Formula	Space group	System	Functional	Remark	d(Rh–Rh) of the most stretched bond at a compressive strain of 12% [Å]	d(Rh–Rh) of the most stretched bond at a compressive strain of 14% [Å]	d(Rh–Rh) of the most stretched bond at a compressive strain of 16% [Å]	d(Rh–Rh) of the most stretched bond at a compressive strain of 17.3% [Å]	d(Rh–Rh) of the most stretched bond at a compressive strain of 18% [Å]	d(Rh–Rh) of the most stretched bond at a compressive strain of 18.5% [Å]
cubic Rh (rhodium)	No. 225	compressed along the [110] axis, cell otherwise free to relax	r2SCAN	past the first instability in r2SCAN	2.707	2.732	2.782	2.811	2.844	2.867